First-principles data

At the HSE level, N on O's site in wurtzite ZnO [P63mc] (charge 0, spin 1/2, about Cs symmetry, nucleus: O with 4 Zn at 1.97 to 1.99 Å, 3.16 Å from the atom with the most spin, mean of 2 alike) (remark: its structure isn't quite that of the measured centre) shows a principal ¹⁷O hyperfine value (smallest in size) of -2.91 MHz, a principal ¹⁷O hyperfine value (middle in size) of -3.02 MHz, a principal ¹⁷O hyperfine value (largest in size) of -17.9 MHz and a core-polarization part of the isotropic ¹⁷O hyperfine coupling of 4.10 MHz.